clean W(110), reaction [C4H9S]* + AlCl3 → Cl* + [C4H9S]AlCl2* at a full inhibitor layer of butanethiol (bound by BuSH → C4H9S* + ½ H2; 6.1 per nm²), less one molecule per cell,, 1.48 nm² cell, gas at 10 Pa; transition-state theory on r2SCAN+rVV10 (remark: not checked against measurements; from a constrained structure, not a true saddle; the reference layer relaxed to a lower form; the top may be a constrained point on the way into the layer; with estimated vibrations); k<sub>B</sub> T² d ln k/dT for the reaction from the adsorbed state at 250 °C 0.53 eV; log10 of the pre-exponential factor for the reaction from the adsorbed state in s⁻¹ at 250 °C 12.1; log10 of the forward rate constant from the adsorbed state (s⁻¹) at 250 °C 7.0; log10 of the reaction probability at 250 °C -5.1
amorphous HfO2 with 6.7 OH per nm², reaction HfCl4 → HfCl3* + Cl* at a full inhibitor layer of butanoic acid (bound by nPrCOOH + OH* → C4H7O2* + H2O; 5.0 per nm²), 1.19 nm² cell; r2SCAN+rVV10 (remark: not checked against measurements; in the adsorbed product the ligand only bridges to the surface; one patch of a glass that a learned potential made; other bonds change too; the inhibitors move aside, over an unknown barrier); adsorbed-product state energy with respect to the isolated reactants -0.84 eV
amorphous MoO<sub>3</sub> with 4.1 × 10¹⁴ OH/cm² (model of Mo native oxide), reaction O-H* + Ru(tmm)(CO)3 → O-Ru(CO)3(tmm·H)* (Ru(tmm)(CO)3 = tricarbonyl(trimethylenemethane)ruthenium) at a full inhibitor layer of aniline (bound by aniline + OH* → C6H6N* + H2O; 2.7 per nm²), less one molecule per cell,, 1.46 nm² cell; r2SCAN+rVV10 (remark: not checked against measurements; from a constrained structure, not a true saddle; one patch of a glass that a learned potential made); saddle-point energy relative to the isolated reactants 0.14 eV; ΔE‡ (from the adsorbed state) 1.13 eV; ΔE<sub>TS</sub>, inhibited minus uninhibited surface, each at its best site 0.09 eV
hydroxylated monoclinic ZrO2(-111), with 4.5 bridging OH per nm², carrying the product of O-H* + Mo(NMe2)4 → O-Mo(NMe2)3* + HNMe2, reaction Mo(NMe2)3* + H2 → MoH(NMe2)2* + HNMe2 (with further changes of bonds), 1.33 nm² cell; rev-vdW-DF2//r2SCAN+rVV10 (remark: not checked against measurements; a structure isn't fully relaxed; the precursor's own reaction is doubtful); adsorbed-product state energy with respect to the isolated reactants 0.26 eV
clean Ru(0001), reaction Ru(acac)3 → C15H20O6Ru* + H* (by C-H scission; Ru(acac)3 = tris(acetylacetonato)ruthenium), 1.57 nm² cell, gas at 10 Pa; transition-state theory on rev-vdW-DF2//r2SCAN+rVV10 (remark: this method missed its lab check on sticking probabilities; crowded by its periodic images; the adsorbed molecule has a nearly broken bond); k<sub>B</sub> T² d ln k/dT for the reaction from the adsorbed state at 250 °C 1.01 eV; log10 of the forward rate constant from the adsorbed state (s⁻¹) at 250 °C 2.6
clean Cu(111), reaction [C4H9S]* + Hf(MeCp)2Me2 → Me* + [C4H9S]Hf(MeCp)2Me (Hf(MeCp)2Me2 = dimethylbis(methylcyclopentadienyl)hafnium) at a full inhibitor layer of butanethiol (bound by BuSH → C4H9S* + ½ H2; 6.1 per nm²), less one molecule per cell,, 1.48 nm² cell, gas at 10 Pa; transition-state theory on rev-vdW-DF2//r2SCAN+rVV10 (remark: not checked against measurements; an inhibitor lifts off the surface, over an unknown barrier; from a constrained structure, not a true saddle; the final products' energy is unknown; with estimated vibrations); log10(net TOF / s⁻¹) at 150 °C, without competing reactions -44.7; log10(net TOF / s⁻¹) at 250 °C, without competing reactions -36.6; log10(net TOF / s⁻¹) at 350 °C, without competing reactions -31.1
wz-CoO(0001) with 5.7 bridging OH nm⁻², as a model of the native oxide on cobalt, reaction Ru(EtCp)2 → C14H17Ru* + H* (by C-H scission, and then H2O leaves to the gas; Ru(EtCp)2 = bis(ethylcyclopentadienyl)ruthenium) at a full inhibitor layer of (dimethylamino)trimethylsilane (bound by SiMe3(NMe2) + H* → SiC3H9* + C2H7N; 2.8 per nm²), less one molecule per cell,, 1.40 nm² cell, gas at 10 Pa; transition-state theory on r2SCAN+rVV10 (remark: not checked against measurements; with estimated vibrations); log10(net TOF / s⁻¹) at 150 °C, without competing reactions -1.6; log10(net TOF / s⁻¹) at 250 °C, without competing reactions -0.8; log10(net TOF / s⁻¹) at 350 °C, without competing reactions -0.3
TiN(100) (clean surface), reaction Mo(cht)(CO)3 → C10H7MoO3* + H* (by C-H scission, on the surface's metal atoms; Mo(cht)(CO)3 = tricarbonyl(cycloheptatriene)molybdenum) at a full inhibitor layer of pyridine (bound by pyridine → C5H4N* + ½ H2; 4.5 per nm²), 1.78 nm² cell, gas at 10 Pa; transition-state theory on rev-vdW-DF2//r2SCAN+rVV10 (remark: not checked against measurements; a higher saddle may lie on the way; other bonds change too; with estimated vibrations); log k<sub>b</sub> (base 10, backward reaction, s⁻¹) at 250 °C -2.3
a-SiO<sub>2</sub> (4.1 OH/nm²), reaction Mo(CO)6 → Mo(CO)5* + CO at a full inhibitor layer of octylphosphonic acid (bound by OctPO3H2 + OH* → PC8H18O3* + H2O; 4.1 per nm²), 1.45 nm² cell, gas at 10 Pa; transition-state theory on r2SCAN+rVV10 (remark: not checked against measurements; from a constrained structure, not a true saddle; one patch of a glass that a learned potential made; the final products' energy is unknown; the slab has a lower form; with estimated vibrations); log10(net TOF / s⁻¹) at 150 °C, without competing reactions -66.8; log10(net TOF / s⁻¹) at 250 °C, without competing reactions -54.1; log10(net TOF / s⁻¹) at 350 °C, without competing reactions -45.5
bare cubic TaN(100), distorted, reaction SiMe3(NMe2) → SiMe3* + NMe2* (SiMe3(NMe2) = (dimethylamino)trimethylsilane), 1.54 nm² cell, gas at 10 Pa; transition-state theory on optB88-vdW//r2SCAN+rVV10 (remark: r2SCAN+rVV10 missed its lab check on sticking probabilities; a structure isn't fully relaxed; its electronic state is in doubt; the ideal slab's distortion is peculiar to this cell; the product can fall back, so it assumes a further step that takes 1 s; the saddle may be that of another motion); log10(net TOF / s⁻¹) at 150 °C, without competing reactions 0.8; log10(net TOF / s⁻¹) at 250 °C, without competing reactions -2.2; log10(net TOF / s⁻¹) at 350 °C, without competing reactions -4.2; log10(net TOF / s⁻¹) at 450 °C, without competing reactions -5.6
amorphous WO<sub>3</sub> slab with a surface OH density of 4.1 per nm², modeling the native oxide on tungsten, reaction [C2H5O]* + MoCl5 → Cl* + [C2H5O]MoCl4 at a full inhibitor layer of ethanol (bound by EtOH + OH* → C2H5O* + H2O; 3.4 per nm²), less one molecule per cell,, 1.46 nm² cell, gas at 10 Pa; transition-state theory on HSE06-D3(BJ)//r2SCAN+rVV10 (remark: not checked against measurements; a higher saddle may lie on the way; a lower path may exist; an unconfirmed saddle; one patch of a glass that a learned potential made; with estimated vibrations); log10(net TOF / s⁻¹) at 250 °C, without competing reactions -11.1; log10(net TOF / s⁻¹) at 400 °C, without competing reactions -8.8; log10(net TOF / s⁻¹) at 550 °C, without competing reactions -7.3
clean Rh(111), reaction Ru(EtCp)2 → Ru(EtCp)* + EtCp* (Ru(EtCp)2 = bis(ethylcyclopentadienyl)ruthenium) at a full inhibitor layer of butanethiol (bound by BuSH → C4H9S* + ½ H2; 7.0 per nm²), 0.99 nm² cell, gas at 10 Pa; transition-state theory on optB88-vdW//r2SCAN+rVV10 (remark: not checked against measurements; a surface atom is drawn up, over an unknown barrier; from a constrained structure, not a true saddle; its electronic state is in doubt; r2SCAN+rVV10's magnetism here may be an artefact; the final products' energy is unknown; the top may be a constrained point on the way into the layer; with estimated vibrations); log10(net TOF / s⁻¹) at 150 °C, without competing reactions -48.9; log10(net TOF / s⁻¹) at 250 °C, without competing reactions -39.9; log10(net TOF / s⁻¹) at 350 °C, without competing reactions -33.7
clean Pt(111), tetrakis(dimethylamido)hafnium adsorbed on a full inhibitor layer of butylphosphonic acid (bound by BuPO3H2 → PC4H10O3* + ½ H2; 4.8 per nm²), 1.67 nm² cell; r2SCAN+rVV10; shortest distance from the molecule's Hf to an inhibitor's O 2.41 Å; vertical distance of the precursor's Hf above the undisturbed layer's highest heavy atom 2.3 Å; net molecular charge in the adsorbed state (Bader partitioning) 0.61 e
Co(0001), with a full layer of H in fcc hollows, tricarbonyl(trimethylenemethane)ruthenium adsorbed, 0.84 nm² cell; r2SCAN+rVV10; shortest H–H distance between the molecule and the surface 2.35 Å; net molecular charge in the adsorbed state (Bader partitioning) -0.03 e
(110)-oriented silicon terminated with one hydrogen per topmost surface atom, RuO4 adsorbed, 1.25 nm² cell; r2SCAN+rVV10 (remark: a lower, reacted state exists; an electron probably moves on adsorption); change in the cell's dipole moment on adsorption (positive if its positive end points outward) -0.22 e Å; ΔE<sub>ZPE</sub> of adsorption 0.00 eV; adsorption entropy ΔS<sub>ads</sub> at 250 °C and 1 bar, harmonic approximation -131 J/(mol K)
β-Si3N4(0001) with 6.0 OH and 6.0 NH per nm², carrying the product of Mo(cht)(CO)3 → Mo(cht)(CO)2* + CO, reaction Mo(cht)(CO)2* + H2 → MoH(CO)2(cht·H)*, 1.50 nm² cell; HSE06-D3(BJ)//r2SCAN+rVV10 (remark: not checked against measurements; the precursor's own reaction is doubtful; the slab has a lower form); adsorbed-product state energy with respect to the isolated reactants 0.91 eV
clean Mo(110), dicarbonyl(methylcyclopentadienyl)(nitrosyl)molybdenum adsorbed on a full inhibitor layer of aniline (bound by aniline → C6H6N* + ½ H2; 2.6 per nm²), less one molecule per cell,, 1.54 nm² cell; r2SCAN+rVV10 (remark: the adsorbed molecule has taken so much charge that it has all but reacted); shortest distance from the molecule's C to the surface's Mo 2.11 Å; shortest Mo–Mo distance between the molecule and the surface 2.68 Å; shortest distance from the molecule's N to the surface's Mo 1.98 Å; vertical distance of the precursor's Mo above the undisturbed layer's highest heavy atom 0.0 Å; net molecular charge in the adsorbed state (Bader partitioning) -3.06 e
bare TiSi<sub>2</sub> (C54) (001), H2O adsorbed on a full inhibitor layer of butanethiol (bound by BuSH → C4H9S* + H*; 5.1 per nm²), 1.57 nm² cell, gas at 10 Pa; transition-state theory on optB88-vdW//r2SCAN+rVV10 (remark: r2SCAN+rVV10 missed its lab check on layers' densities and losses; the slab has a lower form); log10 of the equilibrium fractional coverage by the intact molecule at 250 °C, ignoring reactions -9.2
a-Al<sub>2</sub>O<sub>3</sub> (7.2 OH/nm²), reaction SiMe2(NMe2)2 → SiMe2(NMe2)* + NMe2* (with one of the surface's OH pulled off it and onto the Si in the product's settled form, so that the unit has no bond to the surface; SiMe2(NMe2)2 = bis(dimethylamino)dimethylsilane), 1.11 nm² cell; r2SCAN+rVV10 (remark: this method missed its lab check on barriers; one patch of a glass that a learned potential made; other bonds change too; the saddle covers only part of the step; the slab has a lower form); ΔE‡ (from the adsorbed state) 1.68 eV; saddle-point energy relative to the isolated reactants 0.27 eV
TiN(111), with a full layer of F in the places of the next N versus amorphous HfO2 with 6.7 OH per nm², initial uptake of MoO2Cl2 with no inhibitor, precursor at 10 Pa; transition-state theory on r2SCAN+rVV10 (no better than guessing on published processes) (remark: this method missed its lab check on sticking probabilities; first steps on ideal surfaces, not a film's selectivity; one patch of a glass that a learned potential made; the limits are for a further step that takes 1 s or no time; this approach missed its lab check on selectivity; uptake on F-covered TiN is rough); lower limit of log10 of the uptake rate on F-covered TiN over that on HfO2 (250 °C) -3.2; lower limit of log10 of the uptake rate on F-covered TiN over that on HfO2 (400 °C) -6.2; lower limit of log10 of the uptake rate on F-covered TiN over that on HfO2 (550 °C) -8.1; upper limit of log10 of the uptake rate on F-covered TiN over that on HfO2 (250 °C) 0.0; upper limit of log10 of the uptake rate on F-covered TiN over that on HfO2 (400 °C) -0.3; upper limit of log10 of the uptake rate on F-covered TiN over that on HfO2 (550 °C) -0.8